{"formula": "Ag2IBr", "sg": "Amm2", "xc": "GFN1-xTB (tight binding)", "computed lowest direct band-gap energy E_dir [eV]": 2.094}